Simulation summary

Formula & Space group & Case & Functional & Remark & Common logarithm of the equilibrium C-to-host atom ratio in solid solution at 800 °C \\
\hline
Zr & P63/mmc & C trapped at a vacancy, vacancies in equilibrium, under 1 bar each of CH4 and H2, if no compound forms & r²SCAN+rVV10 on rescaled r²SCAN geometries & not checked against measurements; a site further from the vacancy may bind it more; beyond the dilute limit, so only a formal value & 0.2 \\